Simulation summary

We ran r2SCAN meta-GGA on a Vac$_{\mathrm{Ir}}^{0}$ center in cubic IrCoCuSi (space group F$\bar{4}$3m) (32-atom cell) and found that its density of states within about 0.4 eV of the Fermi level is 0.597 states/eV per atom. When an Al$_{\mathrm{Ga}}^{0}$ center (site 6 of 7) in monoclinic Ga$_{7}$AlN$_{6}$P$_{2}$ (space group Cm) (32-atom cell, from the pure elements) is calculated with PET-OMat-S (machine-learned potential), the formation energy is -1.2 eV. We ran MS0 on tetragonal Nb$_{10}$FeCo (space group I4/mmm) and found that its density of states within about 0.4 eV of the Fermi level is 1.031 states/eV per atom, its spin polarisation near the Fermi level is 10.51 % and its largest spin moment on one atom is 1.579 μB. We ran HSE06 hybrid DFT on P substituting for O (site 2 of 3) in LaBiAl2O6 (space group Imm2) (2.78% P) and found that its computed widest gap near the Fermi level is 1.527 eV, its computed gap between filled and empty levels is 0.870 eV, its net spin moment of the cell is 1 μB and its largest spin moment on one atom is 0.223 μB. When a sheet of InRhF6 (space group C2/m) (1 layer) is calculated with HSE06+D3, the electron effective mass is 1.13 electron masses. When a Vac$_{\mathrm{Cl}}^{0}$ center (site 1 of 2) in rhombohedral Li$_{2}$AgBiCl$_{6}$ (space group R3) (30-atom cell) is calculated with r2SCAN+D3(BJ), the net spin moment of the cell is 1 μB and the largest spin moment on one atom is 0.360 μB. When HfUN2 (space group P4/mmm) is calculated with DFT (PBEsol), the volume is 13 Å³ per atom. When rhombohedral Ag$_{6}$Al (space group R$\bar{3}$) is calculated with DFT (PBEsol), the elastic constant C33 is 189.6 GPa, the elastic constant C44 is 25.18 GPa, the Poisson's ratio (Hill average) is 0.391, the longitudinal speed of sound in a polycrystal is 4.012 km/s, the transverse speed of sound in a polycrystal is 1.699 km/s and the elastic Debye temperature is 224.9 K. When the (010) surface plane of monoclinic Bi$_{5}$Sb$_{7}$ (space group Cm) (19.9 Å film) is calculated with DFT (PBEsol), the computed band gap is 0.0 eV. When Mg2Rh (space group I4/mmm) is calculated with v2-sregTM, the density of states within about 0.2 eV of the Fermi level is 0.325 states/eV per atom and the mean Fermi velocity is 7.328 10⁵ m/s. When a (110) film of Ni$_{3}$InAl$_{2}$ (about 8 Å thick (on the ordered crystal's own axes), with Ga for the outermost Al) is calculated with DFT (PBEsol), the work function is 4.7 eV. We ran PET-OMat-S (machine-learned potential) on a Ge$_{\mathrm{As}}$ center in hexagonal Ta$_{5}$As$_{2}$P$_{3}$ (space group P$\bar{6}$m2) (1 in 6) and found that its substitution energy is 0.9 eV. We ran DD-r2SCANH on a Vac$_{\mathrm{H}}^{0}$ center (11-fold site) in rhombohedral Ac$_{2}$SH$_{4}$ (space group R$\bar{3}$m) (49-atom cell) and found that its computed widest gap near the Fermi level is 2.117 eV, its computed gap between filled and empty levels is 1.612 eV, its net spin moment of the cell is 1 μB and its largest spin moment on one atom is 0.077 μB. We ran r2SCAN+SOC on a neutral Al vacancy in Y4AlSe2 (space group P21/m) (28-atom cell, from the pure elements) (remark: doubtful: it includes the strain energy of another functional's geometry) and found that its formation energy is 1.8 eV. When tetragonal YPt$_{3}$P (space group I4mm) is calculated with DFT (PBEsol), the density of states within about 0.4 eV of the Fermi level is 0.396 states/eV per atom. We ran HSE06 hybrid DFT on Sr substituting for Zr (8-fold site) in Zr5Ge3 (space group P63/mcm) (1 in 20) and found that its substitution energy is 3.2 eV. When a Zn$_{\mathrm{In}}$ center (site 6 of 6) in monoclinic In$_{3}$P$_{2}$Sb (space group Cm) (1 in 18) is calculated with r2SCAN meta-GGA (remark: doubtful), the substitution energy is 0.2 eV. When a sheet of monoclinic ScSb$_{5}$Se$_{6}$Te$_{3}$ (space group Cm) (2 layers) is calculated with DFT-LDA, the computed smallest direct gap is 0.398 eV. When tetragonal GdSF (space group P4/nmm) is calculated with Hartree-Fock, the largest spin moment on one atom is 7.027 μB. When an Ag$_{\mathrm{Mg}}$ center (next to 4 Se) in trigonal MgCdSSe (space group P3m1) (1 in 8) is calculated with r2SCAN meta-GGA (remark: doubtful: the moment doesn't fit the electron count, so bands are partly filled on this k-mesh), the net spin moment of the cell is 0.778 μB and the largest spin moment on one atom is 0.143 μB. We ran GW (G₀W₀@r2SCAN) on the (001) surface plane of orthorhombic KZrF$_{5}$ (space group Immm) (9.1 Å film) and found that its computed smallest direct gap is 11.32 eV. We ran PET-OMat-S (machine-learned potential) on Br4 Cl2 Ru1 Tl2 (space group C2/m, No. 12) and found that its volume is 31 Å³ per atom. When tetragonal MnFePd$_{2}$Ni$_{4}$ (space group P4/mmm) (under +0.5% of biaxial strain in the (001) plane) is calculated with DFT-LDA, the density of states within about 0.4 eV of the Fermi level is 0.911 states/eV per atom and the largest spin moment on one atom is 3.249 μB. We ran HSE06 hybrid DFT on the (010) surface of RhCoCuAl3 (space group Amm2) (6.2 Å film) and found that its computed band gap is 0.0 eV. We ran TASK on a Vac$_{\mathrm{N}}^{0}$ center in cubic RhCo$_{3}$N (space group Pm$\bar{3}$m) (40-atom cell) (remark: doubtful) and found that its net spin moment of the cell is 54.47 μB. We ran r2SCAN+rVV10 on a P$_{\mathrm{Ti}}$ center in anatase (TiO$_{2}$) (1 in 10) (remark: doubtful) and found that its net spin moment of the cell is 0.179 μB and its largest spin moment on one atom is 0.039 μB. When a Vac$_{\mathrm{Zr}}^{0}$ center (14-fold site) in orthorhombic Zr$_{3}$ZnN (space group Cmcm) (30-atom cell, from the pure elements) is calculated with HSE06 hybrid DFT (remark: doubtful: it includes the strain energy of another functional's geometry), the formation energy is 3.9 eV. We ran PET-OMat-S (machine-learned potential) on Fe3PtPd2 (space group Pmmm) and found that its bulk modulus is 80 GPa. We ran DFT (PBEsol) on a Hf$_{\mathrm{Am}}$ center in hexagonal RbAmCO$_{5}$ (space group P6$_{3}$/mmc) (1 in 6) and found that its substitution energy is 1.0 eV. When a Vac$_{\mathrm{Mg}}^{0}$ center in hexagonal MgY$_{2}$N (space group P6$_{3}$/mmc) (32-atom cell) is calculated with DFT (PBEsol), the density of states within about 0.4 eV of the Fermi level is 0.847 states/eV per atom. When an As$_{\mathrm{P}}$ center in monoclinic InAl$_{3}$N$_{3}$P (space group Pm) (1 in 4) is calculated with HSEsol, the computed widest gap near the Fermi level is 0.362 eV and the computed gap between filled and empty levels is 0.362 eV. We ran mTASK on Na3LiC2O6 (space group P-6m2) (remark: doubtful) and found that its hole mass (harmonic mean over directions) is 2.183 m_e.